DFT results

[r²SCAN with semicore states] a-InGaZnO₄ at a low density of 5.24 g/cm³, O atom (bonded to 3 Ga at 1.85 to 1.92 Å), melt-quench model no. 2, without defects (remark: such values missed their lab check; a learned potential made the glass): quadrupole coupling C_Q of ¹⁷O = 5.92 MHz